Simulation summary

formula, space group, case, theory, remark, result
the gas-phase dissociation Mg(NH2)(NEt2) → Mg(NEt2) + NH2, -, -, PBE0-D3(BJ)//ωB97X-D3(BJ), not checked against measurements, bond dissociation energy at 0 K 3.43 eV
"loss of one Br atom from adsorbed SiBr3 to the surface, forming SiBr2* and Br*, on Si-terminated TaSi2(10-12)", -, -, harmonic transition-state theory on optB88-vdW//rev-vdW-DF2, the same calculation in rev-vdW-DF2 missed its lab check on barriers, "log10(kf/s⁻¹) at 200 °C 11.0; log10(kf/s⁻¹) at 300 °C 11.3; log10(kf/s⁻¹) at 400 °C 11.5; log10 kb (s⁻¹ per site, unit coverages) at 300 °C 8.6"
elementary step CNH2* → CNH* + H* at the Si/Ti-terminated (0001) surface of Ti5Si3, -, -, rev-vdW-DF2, not checked against measurements; the program warned about an electronic state, ΔE of reaction with adsorbates at infinite separation -1.44 eV
gas-phase dissociation ZrMeCl2 → ZrMeCl + Cl, -, -, B2GP-PLYP-D3(BJ)//ωB97X-D3(BJ), not checked against measurements; a ground state's spin is unsure, bond dissociation energy at 0 K 5.43 eV
amorphous indium gallium zinc oxide with an atomic ratio of In:Ga:Zn = 2:1:2, -, "O atom (neighbours Ga at 1.82 Å (which has 5 O), Zn at 1.87 Å (4 O), Zn at 1.95 Å (5 O)), defect-free, quenched sample 2, 1 eV broadening, energy scale calibrated to ZnO's measured peak", r2SCAN with half a core hole, not checked against measurements; a learned potential made the glass, O K-edge σ_abs at peak 1 of 4 0.88 Mb; X-ray absorption cross-section σ at the 2nd of 4 O K-edge peaks 1.28 Mb; oxygen K-edge X-ray absorption cross section at peak 3 of 4 0.72 Mb; O K-edge XAS peak cross-section (peak 4 of 4) 0.53 Mb
elemental silicon-I, -, "Ca at an interstitial site, charge +1, spin 1/2, about C3v symmetry, nucleus: Si with 4 Si at 2.35 to 2.36 Å, 8.07 Å from the atom with the most spin, mean of 6 alike", HSE06, probably depends on the cell's size; the isotropic part lacks core polarization, Si-29 contact hyperfine constant -14.1 MHz; ²⁹Si anisotropic HFCC A_aniso (A∥ = A_iso + 2A_aniso) -0.17 MHz
"CO adsorbed on Ir(111), with a quarter layer of O in fcc hollows (2×2)", -, "coverage 0.98 per nm², intact", r2SCAN+rVV10, not checked against measurements, Ead (negative values indicate attraction to the surface) -2.39 eV
clean (0001) surface of ruthenium, -, "Al atom (in CH3AlCl; bonded to C and Cl, and to 3 Ru of the surface) of reacted AlMeCl2 (split into CH3AlCl (on Ru) and Cl (on Ru)), coverage 0.99 per nm²", PBEsol ΔSCF on r2SCAN+rVV10 geometries, "its lab check passed, but had no case like this; its calibration, in a metal, may not carry over; other products may be lower", Al 2p3/2 XPS peak position on a Fermi-referenced binding-energy scale calibrated with one measured line 72.47 eV
tetragonal Ti2CN, #141, "interstitial H diffusion, at the highest saddle for diffusion in three dimensions, H next to 2 C and 4 Ti and 2 N", r2SCAN, "rough, from a coarse k-mesh", relaxation volume ΔV_rel 2.1 Å³
gaseous CH2ClI⁺, -, "doublet, cation of: chloroiodomethane", ωB97X-D3(BJ), -, center-to-ligand C-H separation 1.085 Å; distance between the carbon and chlorine atoms 1.752 Å; distance between the carbon and iodine atoms 2.123 Å; Cl–C–H angle 112 deg; Cl–C–I angle 94 deg; ∠H–C–H 116 deg
ligand redistribution SiHCl3(g) + Zn(C2H5)2(g) → SiHCl2CH2CH3(g) + Zn(C2H5)Cl(g), -, -, transition-state theory with Eckart tunneling on ωB97M-V//ωB97X-D3(BJ), not checked against measurements, "log10 k at 100 °C (high-pressure limit, k in cm³ molecule⁻¹ s⁻¹) -25.5; log10 k at 200 °C (high-pressure limit, k in cm³ molecule⁻¹ s⁻¹) -23.4; log10 k at 300 °C (high-pressure limit, k in cm³ molecule⁻¹ s⁻¹) -22.0; log10 k at 400 °C (high-pressure limit, k in cm³ molecule⁻¹ s⁻¹) -21.0"
initially clean Cu(111) after adsorption of 13.7 Br atoms per nm², -, "reaction HBr(g) → Br(surface) + 1/2 H2(g), 0.66 nm² cell", rev-vdW-DF2//r2SCAN+rVV10, "r2SCAN+rVV10 missed its lab check; a rebuilt layer, which a real surface needn't reach", mean differential reaction energy over the range from zero to this coverage -0.71 eV